AgSbS$_2$ (silver antimony sulfide) (#2), neutral antimony vacancy ($\mathrm{V_{Sb}}$), relative to the pure elements, supercell of 32 atoms; TPSS (remark: doubtful: it includes the strain energy of another functional's geometry); E$_f$ 1.77 eV
TiTaCo$_2$Al$_4$ (#99); PET-OMat-S (machine-learned potential); K$_0$ 126 GPa
CaMgS2 (Cmcm); DFT-PBEsol; mean atomic volume 21.8 A^3/atom
(110)-oriented Ta$_8$Au surface (#139), 13.6 Å slab; DFT-r2SCAN; γ$_{surf}$ 3.00 J/m^2
LiAgSO$_4$ (#82); DFT-PBEsol; mean atomic volume 13.8 A^3/atom
LaAg$_4$Zn$_8$ (#12); DFT-PBEsol; lattice parameter a 10.50 angstrom; unit-cell edge length b 8.999 angstrom; lattice parameter c 5.408 angstrom
SrFe$_2$PAs (#107), gallium on the arsenic site ($\mathrm{Ga_{As}}$), substituted fraction x = 1/5; r2SCAN+SOC; density of states within about 0.4 eV of the Fermi energy 0.675 states/eV per atom
Co2PtPd (P4/mmm), (110) surface, 3.7 Å film; DFT-r2SCAN; mean NN distance 2.525 angstrom; slab thickness d between the centres of the outermost atoms 1.944 angstrom; shortest interatomic distance 2.467 angstrom
K$_2$HfTiS$_4$ (#10); PET-MAD-S 1.6 (machine-learned potential); KHfS$_2$–KTiS$_2$ mixing energy (R$\bar{3}$m endmembers as reference) -15.57 meV atom⁻¹
(100)-oriented perovskite YRuO$_3$ surface, 5.8 Å slab; DFT-r2SCAN; ionization energy 4.40 eV
CoCu$_2$Al$_2$ (#160), silicon on the aluminum site ($\mathrm{Si_{Al}}$) (next to 9 Al and 3 Co), substituted fraction x = 1/14; DFT-PBEsol (remark: doubtful); net μ$_{spin}$ per cell 4.789 μB
Y4PdCu2Zn (R-3m), (11-20) surface, 12.2 Å film; DFT-r2SCAN; mean NN distance 2.891 angstrom; slab thickness d between the centres of the outermost atoms 9.974 angstrom; shortest interatomic distance 2.782 angstrom
Li$_2$SiS$_3$ (#36); DD-RSH-CAM; calculated band gap E$_g$ 4.91 eV
Y2MnSe4 (I41/amd); PBEsol+DMFT; largest screened d-shell local moment in the paramagnetic phase 4.828 μB; maximum short-time (τ = 0) d-shell moment 4.846 μB
Pd6Ge2S (P-62m); DFT-PBEsol; lattice parameter a 6.911 angstrom; lattice parameter c 3.151 angstrom
C15 TaV$_2$, zinc on the vanadium site ($\mathrm{Zn_{V}}$), substituted fraction x = 1/16; DFT-HSE06; density of states within about 0.4 eV of the Fermi energy 0.571 states/eV per atom
WC-type NbN (P-6m2), La substituting for Nb, 1 in 18; DFT-HSE06; density of states within about 0.4 eV of the Fermi energy 0.178 states/eV per atom
(100)-oriented SrSnS$_2$F surface (#129), 3.9 Å slab; DFT-PBEsol; density of states within about 0.2 eV of the Fermi energy 0.700 states/eV per atom
(100)-oriented TiNiCu$_2$ surface (#129), 9.2 Å slab; EAM (force field); γ$_{surf}$ 1.76 J/m^2
(010)-oriented PbCd$_3$S$_4$ surface (#8), 8.4 Å slab; DFT-HSE06; calculated band gap E$_g$ 2.36 eV
Sc$_4$PdAu$_2$Ga (#166), neutral palladium-on-gold antisite ($\mathrm{Pd_{Au}}$), relative to the pure elements, supercell of 32 atoms; r2SCAN+SOC (remark: doubtful: it includes the strain energy of another functional's geometry); E$_f$ -0.12 eV
(11$\bar{2}$0)-oriented NaRhSe$_2$ surface (#166), 7.6 Å slab; DFT-r2SCAN; γ$_{surf}$ 0.87 J/m^2
(010)-oriented MoCoNi$_2$Si$_5$ surface (#44), 3.8 Å slab; DFT-HSE06; workfunction 4.78 eV
BaSrPt (P3m1), (11-20) surface, 4.4 Å film; r2SCAN+D3(BJ) (remark: doubtful: the gap is so narrow that the bands may be crossed or inverted); calculated band gap E$_g$ 0.04 eV
Zr3NO (R-3); DFT-PBEsol; density of states within about 0.4 eV of the Fermi energy 0.450 states/eV per atom
Tl2MnBr2Cl4 (I4/mmm); DFT (LDA); magnetic moment per atom 0.33 Bohr magnetons per atom
La$_2$AgIn$_3$ (#156); PET-OMAD-S (machine-learned potential) (remark: without LO-TO splitting); highest optical phonon frequency at Γ 153 1/cm
AgCu$_2$MnSe$_4$ (#121); DFT-PBEsol; lattice parameter a 5.619 angstrom; lattice parameter c 10.67 angstrom
(11$\bar{2}$0)-oriented AlBiS$_2$ surface (#166), 7.0 Å slab; DFT-PBEsol; calculated lowest direct bandgap 0.611 eV
Y3Ru2In (P4/mmm); DFT-PBEsol; mean atomic volume 21.2 A^3/atom
hexagonal perovskite Ba$_5$Nb$_4$O$_{15}$; rMS-RPBEl (remark: doubtful: it includes the strain energy of another functional's geometry); formation energy per atom -2.80 eV/atom
(10$\bar{1}$0)-oriented CsNiI$_3$ surface (#194), 20.5 Å slab; r2SCAN+rVV10 (remark: not the ground state); conduction band minimum below the vacuum level 3.69 eV